{"compound": "ZnRu2W", "space_group": "No. 123", "method": "PBEsol+SOC", "density of states within about 0.2 eV of the Fermi level [states/eV per atom]": 0.535}
{"compound": "SnTeS4", "space_group": "No. 2", "system": "+1% biaxial strain parallel to (100), zero out-of-plane strain", "method": "SevenNet-l3i5+D3(BJ) (machine-learned potential)", "energy relative to the unstrained cell [meV/atom]": 1.140, "mean in-plane stress, positive in tension [GPa]": 0.751}
{"compound": "KAsS3", "space_group": "No. 71", "method": "M06-SX", "remark": "doubtful", "hole mass (harmonic mean over directions) [m_e]": 1.044}
{"compound": "TaHfF6", "space_group": "No. 225", "method": "TPSS", "remark": "doubtful: a missing or small moment may come from starting with too little spin, or none", "density of states within about 0.2 eV of the Fermi level [states/eV per atom]": 1.066}
{"compound": "BiAg3Se4", "space_group": "No. 121", "method": "WC", "remark": "doubtful: it includes the strain energy of another functional's geometry", "energy relative to the Pc structure [meV/atom]": -18.45}
{"compound": "Ga2In2STe3", "space_group": "No. 156", "method": "HSE06+D3(BJ)", "computed band gap [eV]": 1.0}
{"compound": "CdAu2SiS3Te", "space_group": "No. 8", "method": "B3LYP", "computed smallest direct gap [eV]": 1.862}
{"compound": "C20Cl14N4", "space_group": "No. 2", "system": "under 3 GPa pressure", "method": "PBEsol+D3(BJ)", "hole mass (harmonic mean over directions) [m_e]": 3.586}
{"compound": "Sc3GaN4", "space_group": "No. 44", "method": "HSE12s", "computed smallest direct gap [eV]": 2.504}
{"compound": "PdSrBr6", "space_group": "No. 148", "method": "DFT (LDA)", "volume [Å³ per atom]": 28}
{"compound": "Ag6SrAs2", "space_group": "No. 123", "system": "under 12 GPa pressure", "method": "DFT (LDA)", "density of states within about 0.2 eV of the Fermi level [states/eV per atom]": 0.332}
{"compound": "GaZn3Y3La", "space_group": "No. 160", "system": "R3m chemical order, 25% hetero-pairs", "method": "DFT-HSE06", "remark": "doubtful: it includes the strain energy of another functional's geometry", "energy relative to the R3m order with 50% unlike pairs [meV/atom]": -5.699}
{"compound": "MoW2NbS8", "space_group": "No. 25", "system": "+1.2% shear, axes [001] and [100]", "method": "r2SCAN+D3(BJ)", "density of states within about 0.4 eV of the Fermi level [states/eV per atom]": 0.264, "energy relative to the unstrained cell [meV/atom]": 0.696, "shear stress [GPa]": 1.034}
{"compound": "CuK5As2", "space_group": "No. 166", "method": "DFT-r2SCAN", "formation energy [eV per atom]": -0.5}
{"compound": "CH8N4O4Te", "space_group": "P-1", "system": "-2% biaxial strain in the (100) plane", "method": "r2SCAN+D3(BJ)", "lattice constant a [Å]": 7.056, "lattice constant b [Å]": 6.861, "lattice constant c [Å]": 7.643, "density [g/cm³]": 2.712, "mean distance to the nearest neighbour [Å]": 1.236, "shortest distance from N to its first shell of neighbours [Å]": 1.010}
{"compound": "B5AlP5As", "space_group": "No. 156", "method": "DFT-PBEsol", "volume [Å³ per atom]": 13}
{"compound": "MgFe2Pd9", "space_group": "I4/mmm", "system": "I4/mmm order with 56% unlike pairs", "method": "DFT-r2SCAN", "density [g/cm³]": 10.35, "mean distance to the nearest neighbour [Å]": 2.717, "lattice constant a [Å]": 5.499, "lattice constant c [Å]": 23.21}
{"compound": "Mn4WNb", "space_group": "No. 164", "method": "MACE-MPA-0 (machine-learned potential)", "lowest optical phonon at the zone centre (negative if imaginary) [cm⁻¹]": 67.14}
{"compound": "V3Fe", "space_group": "Pm-3n", "method": "DFT-r2SCAN", "Poisson's ratio (Hill average)": 0.318, "longitudinal speed of sound in a polycrystal [km/s]": 7.137, "transverse speed of sound in a polycrystal [km/s]": 3.685, "elastic Debye temperature [K]": 532.3}
{"compound": "L12 Fe3Ga", "space_group": "Pm-3m", "system": "+2% uniaxial strain along [110], other dimensions held", "method": "DFT-HSE06", "density of states within about 0.2 eV of the Fermi level [states/eV per atom]": 0.402, "spin polarisation near the Fermi level [%]": -36.13, "largest spin moment on one atom [μB]": 2.921, "experimental value": "unstrained Fe3Ga (Fm-3m): ordered moment = 1.5 μB (for Fe, 298 K, site A)"}
{"compound": "In2Pd", "space_group": "No. 140", "method": "DFT-r2SCAN", "density of states within about 0.4 eV of the Fermi level [states/eV per atom]": 0.376}
{"compound": "GaCr2C MAX phase", "system": "-1% isotropic strain within the (0001) plane", "method": "DFT-r2SCAN", "strain normal to the (0001) plane [%]": 0.769}
{"compound": "In2C3N6", "space_group": "No. 12", "method": "DFT-PBEsol", "volume [Å³ per atom]": 11}
{"compound": "GaIn3TeSe3", "space_group": "No. 8", "method": "PET-OMAD-S+D3(BJ) (machine-learned potential)", "energy relative to the Pm order with 39% unlike pairs [meV/atom]": -0.079}
{"compound": "IrSi4O10", "space_group": "No. 130", "method": "rVV10", "lowest optical phonon at the zone centre (negative if imaginary) [cm⁻¹]": -44.54}
{"compound": "C4H8N3O4As", "space_group": "No. 1", "system": "fixed C4H8N3O4P cell", "method": "HSE06+D3", "mean distance to the nearest neighbour [Å]": 1.171, "mean distance from the As site to its 4 nearest neighbours [Å]": 1.640}
{"compound": "SnAlBa6Sb", "space_group": "No. 174", "method": "PET-OMat-S (machine-learned potential)", "remark": "without LO-TO splitting", "highest zone-center phonon [cm⁻¹]": 168}
{"compound": "C6Cl4O2", "space_group": "No. 14", "system": "+1.5% biaxial strain parallel to (001), zero out-of-plane strain", "method": "GW (G0W0 from r2SCAN)", "computed band gap [eV]": 4.3}
{"compound": "Zr8In4Cd3Ga", "space_group": "I4/mmm", "system": "-0.5% uniaxial strain along [001]", "method": "DFT-r2SCAN", "lattice constant a [Å]": 6.293, "lattice constant c [Å]": 17.19, "density [g/cm³]": 7.784, "mean distance to the nearest neighbour [Å]": 3.066, "shortest distance from In to its first shell of neighbours [Å]": 3.124, "longest distance from In to its first shell of neighbours [Å]": 3.147}
{"compound": "TlLa2NaSe3S", "space_group": "No. 12", "system": "C2/m chemical order, 50% hetero-pairs", "method": "DFT-HSE06", "density [g/cm³]": 5.313, "mean distance to the nearest neighbour [Å]": 3.015, "lattice constant a [Å]": 15.10, "lattice constant b [Å]": 8.728, "lattice constant c [Å]": 8.971, "β of the conventional cell [°]": 125.0}
{"compound": "CoPtNi", "space_group": "P3m1", "system": "+3% biaxial strain in the (11-20) plane", "method": "PET-OMat-S (machine-learned potential)", "volume [Å³ per atom]": 13}
{"compound": "Ni3P2", "space_group": "No. 115", "method": "DFT-PBEsol", "volume [Å³ per atom]": 12}